DFT results

Task: estimate the DD-PBE0 on HSE06 geometries result for a defect pair of O-site N and O-site N in alpha-quartz GeO2 (space group P3_121) (charge -1, spin 1/2, about C1 symmetry, nucleus: O with 2 Ge at 1.73 to 1.77 Å, 2.91 Å from the atom with the most spin) (remark: this charge is never the stable one).
Answer: ¹⁷O hyperfine coupling (Axx + Ayy + Azz)/3 -5.37 MHz, electron–nuclear dipolar coupling constant T for ¹⁷O (A∥ = A_iso + 2T) -2.65 MHz, ¹⁷O quadrupole coupling constant -7.81 MHz and atomic spin population (Voronoi partitioning) 0.014 electrons

Q: What does DD-PBE0 on HSE06 geometries give for a defect pair of Hf-site Si and Hf-site Si in monoclinic HfO2 (charge -1, spin 1/2, about C1 symmetry, nucleus: O with 1 Si at 1.70 Å and 2 Hf at 2.11 to 2.15 Å, 1.7 Å from the atom with the most spin) (remark: this charge is never the stable one)?
A: The ¹⁷O hyperfine coupling (Axx + Ayy + Azz)/3 is -29.8 MHz, the electron–nuclear dipolar coupling constant T for ¹⁷O (A∥ = A_iso + 2T) is -8.23 MHz, the ¹⁷O quadrupole coupling constant is 2.40 MHz and the atomic spin population (Voronoi partitioning) is 0.048 electrons.

Q: What does r2SCAN on HSE06 geometries give for Al on Sn's site next to In on Sn's site in rutile SnO2 (space group P42/mnm) (charge -1, spin 1/2, about Cs symmetry, nucleus: O with 1 Al at 2.06 Å, 1 Sn at 2.18 Å and 1 In at 2.31 Å, with the most spin) (remark: in a test radical the isotropic part was over 25% off the all-electron value)?
A: The ¹⁷O hyperfine coupling (Axx + Ayy + Azz)/3 is -93.8 MHz and the electron–nuclear dipolar coupling constant T for ¹⁷O (A∥ = A_iso + 2T) is -115 MHz.

Task: estimate the r2SCAN on HSE06 geometries result for a defect pair of O-site F and Hf-site La in ordered Hf0.5Zr0.5O2 (space group Pc) (polar orthorhombic phase, Hf and Zr in alternate (001) planes, charge -1, spin 1/2, on the O site with 1 Hf and 2 Zr at a mean 2.11 Å, about C1 symmetry, nucleus: O with 2 Zr at 2.14 to 2.15 Å and 2 Hf at 2.14 to 2.19 Å, 2.15 Å from the atom with the most spin) (remark: in a test radical the isotropic part was over 25% off the all-electron value).
Answer: ¹⁷O hyperfine coupling (Axx + Ayy + Azz)/3 -9.02 MHz and electron–nuclear dipolar coupling constant T for ¹⁷O (A∥ = A_iso + 2T) -7.10 MHz

Task: estimate the PBEsol on HSE06 geometries result for a defect pair of Ga-site Fe and Ga-site Mg in beta-Ga2O3 (charge -1, spin 5/2, on the Ga site with 6 O at a mean 2.00 Å and the Ga site with 6 O at a mean 2.00 Å, about C1 symmetry, nucleus: O with 1 Ga at 1.81 Å, 1 Fe at 1.89 Å and 1 Mg at 2.04 Å, 1.89 Å from the atom with the most spin).
Answer: ¹⁷O hyperfine coupling (Axx + Ayy + Azz)/3 -13.8 MHz, electron–nuclear dipolar coupling constant T for ¹⁷O (A∥ = A_iso + 2T) -1.70 MHz, ¹⁷O quadrupole coupling constant -3.73 MHz and atomic spin population (Voronoi partitioning) 0.238 electrons

Q: What does PBEsol on HSE06 geometries give for a defect pair of Al-site Ga and a vacant O site in alpha-Al2O3 (space group R-3c) (charge -1, spin 1/2, about C1 symmetry, nucleus: O with 3 Al at 1.82 to 1.91 Å and 1 Ga at 2.18 Å, 2.18 Å from the atom with the most spin)?
A: The ¹⁷O hyperfine coupling (Axx + Ayy + Azz)/3 is -45.7 MHz, the electron–nuclear dipolar coupling constant T for ¹⁷O (A∥ = A_iso + 2T) is -3.83 MHz, the ¹⁷O quadrupole coupling constant is 1.76 MHz and the atomic spin population (Voronoi partitioning) is 0.031 electrons.

Q: What does DFT-HSE06 give for a defect pair of Y-site Hf and a vacant Y site in bixbyite Y2O3 (charge -1, spin 1/2, on the Y site with 6 O at a mean 2.28 Å and the Y site with 6 O at a mean 2.28 Å, about C1 symmetry, nucleus: O with 3 Y at 2.28 to 2.40 Å, with the most spin) (remark: this charge is never the stable one)?
A: The ¹⁷O hyperfine coupling (Axx + Ayy + Azz)/3 is -40.5 MHz, the electron–nuclear dipolar coupling constant T for ¹⁷O (A∥ = A_iso + 2T) is -126 MHz, the ¹⁷O quadrupole coupling constant is -16.0 MHz, the quadrupolar asymmetry parameter ηQ is 0.03, the atomic spin population (Voronoi partitioning) is 0.887 electrons and the PAW-sphere s spin population of the atom is 0.012 electrons.

Q: What does DD-PBE0 on HSE06 geometries give for Si-site Cd in low quartz (SiO2) (charge +1, spin 3/2, about C1 symmetry, nucleus: O with 1 Si at 1.67 Å, with the most spin) (remark: a lower, rearranged state exists)?
A: The ¹⁷O hyperfine coupling (Axx + Ayy + Azz)/3 is -25.6 MHz, the electron–nuclear dipolar coupling constant T for ¹⁷O (A∥ = A_iso + 2T) is -44.8 MHz, the ¹⁷O quadrupole coupling constant is -15.3 MHz and the atomic spin population (Voronoi partitioning) is 0.960 electrons.

Task: estimate the DD-PBE0 on HSE06 geometries result for Ti-site Ru in rutile (TiO2) (charge +3, spin 1/2, about Cs symmetry, nucleus: O with 3 Ti at 1.84 to 2.01 Å, 4.6 Å from the atom with the most spin, mean of 4 alike).
Answer: ¹⁷O hyperfine coupling (Axx + Ayy + Azz)/3 -0.95 MHz, electron–nuclear dipolar coupling constant T for ¹⁷O (A∥ = A_iso + 2T) -0.61 MHz, ¹⁷O quadrupole coupling constant 1.54 MHz and atomic spin population (Voronoi partitioning) 0.003 electrons

Task: estimate the DFT-HSE06 result for a defect pair of Zr-site Ga and Zr-site Ga in monoclinic ZrO2 (charge -1, spin 1/2, about C1 symmetry, nucleus: O with 1 Ga at 1.91 Å and 2 Zr at 2.10 to 2.13 Å, 2.77 Å from the atom with the most spin) (remark: this charge is never the stable one).
Answer: ¹⁷O hyperfine coupling (Axx + Ayy + Azz)/3 -3.19 MHz, electron–nuclear dipolar coupling constant T for ¹⁷O (A∥ = A_iso + 2T) -3.40 MHz, ¹⁷O quadrupole coupling constant -3.48 MHz, quadrupolar asymmetry parameter ηQ 0.68, atomic spin population (Voronoi partitioning) 0.016 electrons and PAW-sphere s spin population of the atom 0.001 electrons

Q: What does DFT-HSE06 give for Ti-site Ru in tetragonal SrTiO3 (space group I4/mcm) (charge +1, spin 3/2, about C1 symmetry, nucleus: O with 1 Ru at 1.91 Å, 1 Ti at 2.06 Å and 2 Sr at 2.68 Å, 1.91 Å from the atom with the most spin) (remark: some of the distortion may be the host's own)?
A: The ¹⁷O hyperfine coupling (Axx + Ayy + Azz)/3 is -3.74 MHz, the electron–nuclear dipolar coupling constant T for ¹⁷O (A∥ = A_iso + 2T) is 4.92 MHz, the ¹⁷O quadrupole coupling constant is -4.40 MHz, the quadrupolar asymmetry parameter ηQ is 0.03, the atomic spin population (Voronoi partitioning) is 0.162 electrons and the PAW-sphere s spin population of the atom is 0.002 electrons.

Q: What does DD-PBE0 on HSE06 geometries give for a defect pair of Zn-site Ag and Zn-site Al in wurtzite ZnO (charge +1, spin 1/2, about C1 symmetry, nucleus: O with 3 Zn at 1.97 to 1.99 Å and 1 Ag at 2.12 Å, 2.12 Å from the atom with the most spin)?
A: The ¹⁷O hyperfine coupling (Axx + Ayy + Azz)/3 is -48.5 MHz, the electron–nuclear dipolar coupling constant T for ¹⁷O (A∥ = A_iso + 2T) is -43.9 MHz, the ¹⁷O quadrupole coupling constant is -4.70 MHz and the atomic spin population (Voronoi partitioning) is 0.265 electrons.